First-principles data

At the r²SCAN level, Cs2AuCdO (No. 11) shows an average volume per atom of 31.5 A^3/atom.